Calculated properties

CH3CH(CH3)NCH adsorbed on Ni/Si-terminated NiSi(111) by rev-vdW-DF2 → shortest C-Si distance (adsorbate C, surface Si) 1.94 angstrom, shortest N-Si distance (adsorbate N, surface Si) 1.77 angstrom, longest C–N bond in the adsorbed species 1.47 angstrom, longest intra-adsorbate C-C bond length 1.53 angstrom